Computed values

According to r2SCAN meta-GGA, B solute at the Σ19(116)[1-10] symmetric tilt GB in bcc Mo (areal solute density 1.63 atoms/nm²) (remark: this method missed its lab check) has an impurity segregation energy at its preferred segregation site, relative to its preferred site in bulk molybdenum (negative if bound) of -3.41 eV.